Computed values

Compound	Space group	Method	Density of states effective mass for electrons [m0]	Conduction-band effective DOS at 300 K [per cm³]	gap to the next-higher conduction band [eV]	Valence-band hole effective mass [m0]	Hole density-of-states effective mass [m0]	Valence-band effective DOS at 300 K [per cm³]
Mo2O8PbSr	I-4m2, tetragonal	r2SCAN meta-GGA	2.0	7e+19	0.39	2.1	4.5	2.4e+20